Calculated properties

With PBEsol+DMFT, we obtain for a two-dimensional (2D) nanosheet of monoclinic NiBi<sub>2</sub>F<sub>8</sub> in C2/m (2L) (remark: not the ground state) a calculated energy band gap of 6.59 eV.